Simulation summary

1. gaseous GeF(NH2), name: amidofluorogermanium: ωB97X-D3(BJ) Ge–F interatomic distance 1.772 Å, Ge–N interatomic distance 1.809 Å, bond angle ∠(F–Ge–N) 95 deg
2. atomic H adsorbed on Al-terminated θ-CuAl2(001) precovered with 4.1 C2H5 per nm², 1.46 nm² cell: rev-vdW-DF2 (remark: the surface itself rearranges) nearest-neighbour H_ads–Al_surf distance 1.65 Å
3. gas-phase dissociative electron attachment e⁻ + Co(allyl) → Co⁻ + allyl: PBE0-D3(BJ)//ωB97X-D3(BJ) (remark: not checked against measurements) minimum energy thermochemically required for the reaction at 0 K 0.86 eV
4. low-density non-crystalline InGaZnO4 (mass density 5.24 g/cm³), O atom (bonded to 2 In and 1 Ga at 1.82 to 2.09 Å), defect-free, quenched sample 8: r2SCAN (remark: such values missed their lab check; a learned potential made the glass) electric quadrupole coupling constant C_Q of the O-17 nucleus 5.74 MHz, asymmetry ηQ of the quadrupole coupling tensor 0.15
5. gas-phase reaction AlH2(NMe2) → AlH(NMe2) + H: a collision-limit estimate on r²SCAN-D4//PBE0-D3(BJ) (remark: not checked against measurements) log10 of an upper bound on the high-pressure rate constant in s⁻¹ at 200 °C -20.7, log10 of an upper bound on the high-pressure rate constant in s⁻¹ at 300 °C -14.1, log10 of an upper bound on the high-pressure rate constant in s⁻¹ at 400 °C -9.5
6. zinc-blende GaAs in F-43m, Re on Ga's site, neutral: r2SCAN distance of the rhenium atom from its nominal lattice position 0.01 Å
7. OH-terminated amorphous SiO2 (4.1 OH/nm²), reaction O-H* + Si(nPr)Cl3 → O-SiCl3* + C3H8 (first ligand exchange), 1.45 nm² cell: RPBE//r²SCAN+rVV10 (remark: not checked against measurements; one patch of a glass that a learned potential made) binding energy before reaction (negative if bound) 0.44 eV, energy of the separated products relative to the separated reactants -0.86 eV, reaction energy excluding product desorption (separated reactants to adsorbed products) -0.65 eV, desorption energy E_des (gaseous product) -0.20 eV
8. gas-phase reaction Hf(CH3O)(MeCp)2(CH3) + cyclo[OSiH2OSiH2] → Hf(OSiH2OSiH2CH3)(CH3O)(MeCp)2, second reactant: a molecular model of a siloxane ring of two Si; surface modeled: silica: ωB97X-D3(BJ) hafnium–carbon distance across the broken bond in the product 4.39 Å, Mayer bond order (MBO) of the cleaved Hf–C bond in the product 0.00, length of the new hafnium–oxygen bond in the reaction product 2.00 Å, Mayer's bond order for the new hafnium-oxygen bond in the reaction product 0.87, length of the new silicon–carbon bond in the reaction product 1.86 Å, Mayer's bond order for the new silicon-carbon bond in the reaction product 1.11
9. gas-phase dissociation InMePh → InMe + Ph: r²SCAN-D4//ωB97X-D3(BJ) (remark: not checked against measurements) bond dissociation energy at 0 K 1.48 eV
10. added fluorine atom in amorphous Ti37Al27C36, in one cell, at the most stable site, with nearby atoms Ti 2.06, Ti 2.16, Ti 2.22, Ti 2.31 Å away: r2SCAN (remark: a most stable site has a host atom moved to another place, and a lower one may have been missed; a learned potential made the glass) lowest of the three F vibrational frequencies with host atoms fixed 252 cm^-1, F local vibrational mode (LVM) frequency (middle of three, fixed host) 299 cm^-1, highest of the three F vibrational frequencies with host atoms fixed 382 cm^-1
11. splitting of chemisorbed SiH3F into adsorbed SiH2F and a hydrogen adatom on Si-terminated C54-type TiSi2(111): rev-vdW-DF2 (remark: DFT didn't follow the whole path; the saddle is mainly another motion than the bond's breaking) breaking Si-H bond distance at the TS 1.57 Å, imaginary frequency of the transition state (magnitude, rigid slab) 124 cm^-1, net Bader charge on the adsorbate in the activated complex -0.18 e, E_ZPE(TS) − E_ZPE(IS) 0.01 eV
12. the reaction H2O* + I* → HI* + OH* on Ir(111): harmonic transition-state theory on optB88-vdW//rev-vdW-DF2 (remark: the same calculation in rev-vdW-DF2 missed its lab check on barriers) log10 of the forward rate constant in s⁻¹ at 200 °C, per site at unit coverages -7.9, log10 of the forward rate constant in s⁻¹ at 300 °C, per site at unit coverages -4.5, log10 of the forward rate constant in s⁻¹ at 400 °C, per site at unit coverages -2.0, log10 of the reverse rate coefficient in s⁻¹ per surface site at 300 °C, for unit coverages of the reacting species 11.8